DFT results

scalar-relativistic r2SCAN run on an isolated pair of neutral Cr and Tc atoms, lowest electronic state found, spin-unrestricted finished: ⟨S²⟩(R = 0.25 Å) = 0.75, ⟨S²⟩(R = 0.3 Å) = 0.77, ⟨S²⟩(R = 0.35 Å) = 0.75, ⟨S²⟩(R = 0.4 Å) = 0.76, ⟨S²⟩(R = 0.45 Å) = 0.78, ⟨S²⟩(R = 0.5 Å) = 3.76
scalar-relativistic r2SCAN run on two-atom system of uncharged H and Hf in free space, lowest electronic state found, unrestricted calculation finished: ⟨S²⟩(R = 0.07 Å) = 4.00, ⟨S²⟩(R = 0.1 Å) = 3.96, ⟨S²⟩(R = 0.125 Å) = 3.96, ⟨S²⟩(R = 0.15 Å) = 3.96, ⟨S²⟩(R = 0.2 Å) = 3.94, ⟨S²⟩(R = 0.25 Å) = 4.23
scalar-relativistic r2SCAN run on an isolated pair of neutral As and Te atoms, lowest electronic state found, spin-unrestricted finished: ⟨S²⟩(R = 0.3 Å) = 0.79, ⟨S²⟩(R = 0.35 Å) = 0.75, ⟨S²⟩(R = 0.45 Å) = 8.75, ⟨S²⟩(R = 0.5 Å) = 3.75, ⟨S²⟩(R = 0.6 Å) = 3.76, ⟨S²⟩(R = 0.7 Å) = 3.76
scalar-relativistic r2SCAN run on two-atom system of uncharged K and Rb in free space, lowest electronic state found, unrestricted calculation finished: ⟨S²⟩(R = 1.2 Å) = 2.24, ⟨S²⟩(R = 1.3 Å) = 0.00, ⟨S²⟩(R = 1.4 Å) = 0.00, ⟨S²⟩(R = 1.5 Å) = 0.00, ⟨S²⟩(R = 1.6 Å) = 0.00, ⟨S²⟩(R = 1.8 Å) = 0.00
scalar-relativistic r2SCAN run on an isolated pair of neutral Co and Cu atoms, lowest electronic state found, spin-unrestricted finished: ⟨S²⟩(R = 0.25 Å) = 6.02, ⟨S²⟩(R = 0.3 Å) = 0.02, ⟨S²⟩(R = 0.35 Å) = 0.15, ⟨S²⟩(R = 0.4 Å) = 2.01, ⟨S²⟩(R = 0.45 Å) = 0.00, ⟨S²⟩(R = 0.5 Å) = 2.01
scalar-relativistic r2SCAN run on an isolated pair of neutral He and Lu atoms, lowest electronic state found, spin-unrestricted finished: ⟨S²⟩(R = 0.1 Å) = 4.26, ⟨S²⟩(R = 0.125 Å) = 4.24, ⟨S²⟩(R = 0.15 Å) = 4.19, ⟨S²⟩(R = 0.2 Å) = 4.04, ⟨S²⟩(R = 0.25 Å) = 3.93, ⟨S²⟩(R = 0.3 Å) = 3.77
scalar-relativistic r2SCAN run on two-atom system of uncharged W and Pt in free space, lowest electronic state found, unrestricted calculation finished: ⟨S²⟩(R = 1 Å) = 6.03, ⟨S²⟩(R = 1.1 Å) = 6.01, ⟨S²⟩(R = 1.2 Å) = 6.01, ⟨S²⟩(R = 1.3 Å) = 6.01, ⟨S²⟩(R = 1.4 Å) = 6.01, ⟨S²⟩(R = 1.5 Å) = 2.08
scalar-relativistic r2SCAN run on two-atom system of uncharged Cs and Hf in free space, lowest electronic state found, unrestricted calculation finished: ⟨S²⟩(R = 2.6 Å) = 3.84, ⟨S²⟩(R = 2.8 Å) = 3.85, ⟨S²⟩(R = 3 Å) = 3.86
scalar-relativistic r2SCAN run on two-atom system of uncharged W and Tl in free space, lowest electronic state found, unrestricted calculation finished: ⟨S²⟩(R = 0.45 Å) = 0.75, ⟨S²⟩(R = 0.5 Å) = 0.75, ⟨S²⟩(R = 0.6 Å) = 0.76, ⟨S²⟩(R = 0.7 Å) = 0.78, ⟨S²⟩(R = 0.8 Å) = 0.79, ⟨S²⟩(R = 0.9 Å) = 0.83
scalar-relativistic r2SCAN run on two-atom system of uncharged Li and Si in free space, lowest electronic state found, unrestricted calculation finished: ⟨S²⟩(R = 0.25 Å) = 0.76, ⟨S²⟩(R = 0.3 Å) = 0.78, ⟨S²⟩(R = 0.35 Å) = 0.78, ⟨S²⟩(R = 0.4 Å) = 0.78, ⟨S²⟩(R = 0.45 Å) = 0.78, ⟨S²⟩(R = 0.5 Å) = 0.78
scalar-relativistic r2SCAN run on two-atom system of uncharged P and Kr in free space, lowest electronic state found, unrestricted calculation finished: ⟨S²⟩(R = 0.5 Å) = 3.75, ⟨S²⟩(R = 0.6 Å) = 3.76, ⟨S²⟩(R = 0.7 Å) = 3.76, ⟨S²⟩(R = 0.8 Å) = 3.76, ⟨S²⟩(R = 0.9 Å) = 3.76, ⟨S²⟩(R = 1 Å) = 0.76
scalar-relativistic r2SCAN run on two-atom system of uncharged Mn and Cd in free space, lowest electronic state found, unrestricted calculation finished: ⟨S²⟩(R = 2.2 Å) = 9.06, ⟨S²⟩(R = 2.4 Å) = 8.79, ⟨S²⟩(R = 2.6 Å) = 8.78, ⟨S²⟩(R = 2.8 Å) = 8.78, ⟨S²⟩(R = 3 Å) = 8.79
scalar-relativistic r2SCAN run on two-atom system of uncharged Ar and Ag in free space, lowest electronic state found, unrestricted calculation finished: ⟨S²⟩(R = 2 Å) = 0.75, ⟨S²⟩(R = 2.2 Å) = 0.75, ⟨S²⟩(R = 2.4 Å) = 0.75, ⟨S²⟩(R = 2.6 Å) = 0.75, ⟨S²⟩(R = 2.8 Å) = 0.75, ⟨S²⟩(R = 3 Å) = 0.75
scalar-relativistic r2SCAN run on an isolated pair of neutral Cl and Zn atoms, lowest electronic state found, spin-unrestricted finished: ⟨S²⟩(R = 1.1 Å) = 0.75, ⟨S²⟩(R = 1.2 Å) = 0.75, ⟨S²⟩(R = 1.3 Å) = 0.75, ⟨S²⟩(R = 1.4 Å) = 0.75, ⟨S²⟩(R = 1.5 Å) = 0.75, ⟨S²⟩(R = 1.6 Å) = 0.75
scalar-relativistic r2SCAN run on two-atom system of uncharged Na and Zr in free space, lowest electronic state found, unrestricted calculation finished: ⟨S²⟩(R = 0.5 Å) = 0.76, ⟨S²⟩(R = 0.6 Å) = 0.75, ⟨S²⟩(R = 0.7 Å) = 0.75, ⟨S²⟩(R = 0.8 Å) = 0.78, ⟨S²⟩(R = 0.9 Å) = 0.79, ⟨S²⟩(R = 1 Å) = 0.79
scalar-relativistic r2SCAN run on two-atom system of uncharged S and Rh in free space, lowest electronic state found, unrestricted calculation finished: ⟨S²⟩(R = 2 Å) = 3.76
scalar-relativistic r2SCAN run on two-atom system of uncharged Li and Mo in free space, lowest electronic state found, unrestricted calculation finished: ⟨S²⟩(R = 2.4 Å) = 8.98
scalar-relativistic r2SCAN run on two-atom system of uncharged He and N in free space, lowest electronic state found, unrestricted calculation finished: ⟨S²⟩(R = 1.2 Å) = 0.76, ⟨S²⟩(R = 1.3 Å) = 3.75, ⟨S²⟩(R = 1.4 Å) = 3.75, ⟨S²⟩(R = 1.5 Å) = 3.75, ⟨S²⟩(R = 1.6 Å) = 3.75, ⟨S²⟩(R = 1.8 Å) = 3.75
scalar-relativistic r2SCAN run on two-atom system of uncharged Ag and Te in free space, lowest electronic state found, unrestricted calculation finished: ⟨S²⟩(R = 2.4 Å) = 0.76
scalar-relativistic r2SCAN run on two-atom system of uncharged Ga and Cs in free space, lowest electronic state found, unrestricted calculation finished: ⟨S²⟩(R = 2.2 Å) = 2.01, ⟨S²⟩(R = 2.4 Å) = 2.01, ⟨S²⟩(R = 2.6 Å) = 2.01, ⟨S²⟩(R = 2.8 Å) = 2.01
scalar-relativistic r2SCAN run on an isolated pair of neutral Ne and Lu atoms, lowest electronic state found, spin-unrestricted finished: ⟨S²⟩(R = 0.25 Å) = 0.75, ⟨S²⟩(R = 0.3 Å) = 0.75, ⟨S²⟩(R = 0.35 Å) = 0.75, ⟨S²⟩(R = 0.4 Å) = 0.75, ⟨S²⟩(R = 0.45 Å) = 0.76, ⟨S²⟩(R = 0.5 Å) = 0.76
scalar-relativistic r2SCAN run on two-atom system of uncharged Rb and Os in free space, lowest electronic state found, unrestricted calculation finished: ⟨S²⟩(R = 2.4 Å) = 3.80, ⟨S²⟩(R = 2.6 Å) = 3.80
scalar-relativistic r2SCAN run on two-atom system of uncharged Mg and Sb in free space, lowest electronic state found, unrestricted calculation finished: ⟨S²⟩(R = 2 Å) = 0.79, ⟨S²⟩(R = 2.2 Å) = 0.81, ⟨S²⟩(R = 2.4 Å) = 0.84, ⟨S²⟩(R = 2.6 Å) = 3.76
scalar-relativistic r2SCAN run on two-atom system of uncharged Ba and W in free space, lowest electronic state found, unrestricted calculation finished: ⟨S²⟩(R = 2.6 Å) = 6.23
scalar-relativistic r2SCAN run on two-atom system of uncharged Rh and Lu in free space, lowest electronic state found, unrestricted calculation finished: ⟨S²⟩(R = 0.8 Å) = 2.00, ⟨S²⟩(R = 0.9 Å) = 0.28, ⟨S²⟩(R = 1 Å) = 0.19, ⟨S²⟩(R = 1.1 Å) = 0.23, ⟨S²⟩(R = 1.2 Å) = 0.30, ⟨S²⟩(R = 1.3 Å) = 0.34
scalar-relativistic r2SCAN run on an isolated pair of neutral Sc and Zn atoms, lowest electronic state found, spin-unrestricted finished: ⟨S²⟩(R = 0.5 Å) = 0.76, ⟨S²⟩(R = 0.6 Å) = 3.77, ⟨S²⟩(R = 0.7 Å) = 3.77, ⟨S²⟩(R = 0.8 Å) = 3.77, ⟨S²⟩(R = 0.9 Å) = 3.77, ⟨S²⟩(R = 1 Å) = 3.77
scalar-relativistic r2SCAN run on two-atom system of uncharged Ru and Tl in free space, lowest electronic state found, unrestricted calculation finished: ⟨S²⟩(R = 0.4 Å) = 3.76, ⟨S²⟩(R = 0.45 Å) = 3.78, ⟨S²⟩(R = 0.5 Å) = 0.75, ⟨S²⟩(R = 0.6 Å) = 0.75, ⟨S²⟩(R = 0.7 Å) = 0.76, ⟨S²⟩(R = 0.8 Å) = 0.76
scalar-relativistic r2SCAN run on an isolated pair of neutral Ti and Tc atoms, lowest electronic state found, spin-unrestricted finished: ⟨S²⟩(R = 0.25 Å) = 0.77, ⟨S²⟩(R = 0.3 Å) = 0.77, ⟨S²⟩(R = 0.35 Å) = 3.77, ⟨S²⟩(R = 0.4 Å) = 3.76, ⟨S²⟩(R = 0.45 Å) = 0.76, ⟨S²⟩(R = 0.5 Å) = 0.75
scalar-relativistic r2SCAN run on an isolated pair of neutral Cd and Ir atoms, lowest electronic state found, spin-unrestricted finished: ⟨S²⟩(R = 0.4 Å) = 3.76, ⟨S²⟩(R = 0.45 Å) = 1.76, ⟨S²⟩(R = 0.5 Å) = 3.76, ⟨S²⟩(R = 0.6 Å) = 0.76, ⟨S²⟩(R = 0.7 Å) = 0.75, ⟨S²⟩(R = 0.8 Å) = 0.76
scalar-relativistic r2SCAN run on two-atom system of uncharged C and Ca in free space, lowest electronic state found, unrestricted calculation finished: ⟨S²⟩(R = 0.8 Å) = 0.00, ⟨S²⟩(R = 0.9 Å) = 0.00, ⟨S²⟩(R = 1 Å) = 0.00, ⟨S²⟩(R = 1.1 Å) = 0.00, ⟨S²⟩(R = 1.2 Å) = 0.00, ⟨S²⟩(R = 1.3 Å) = 0.00
scalar-relativistic r2SCAN run on two-atom system of uncharged Li and Ca in free space, lowest electronic state found, unrestricted calculation finished: ⟨S²⟩(R = 0.7 Å) = 3.75, ⟨S²⟩(R = 0.8 Å) = 0.76, ⟨S²⟩(R = 0.9 Å) = 0.76, ⟨S²⟩(R = 1 Å) = 0.77, ⟨S²⟩(R = 1.1 Å) = 3.75, ⟨S²⟩(R = 1.2 Å) = 3.75
scalar-relativistic r2SCAN run on two-atom system of uncharged Si and La in free space, lowest electronic state found, unrestricted calculation finished: ⟨S²⟩(R = 0.6 Å) = 0.76, ⟨S²⟩(R = 0.7 Å) = 3.76, ⟨S²⟩(R = 0.8 Å) = 3.76, ⟨S²⟩(R = 0.9 Å) = 3.77, ⟨S²⟩(R = 1 Å) = 3.77, ⟨S²⟩(R = 1.1 Å) = 0.76